* amorphous form of InGaZnO4, O atom (bonded to 2 In and 1 Ga; 2.29 Å from the defect) at interstitial H (charge +1; as a hydroxyl; nearest metals Zn at 2.2 Å, Zn at 2.4 Å, In at 2.5 Å, Ga at 2.7 Å and Ga at 2.8 Å): HSE06 on r²SCAN geometries (remark: such values missed their lab check; a learned potential made the glass) quadrupole coupling C_Q of ¹⁷O 6.22 MHz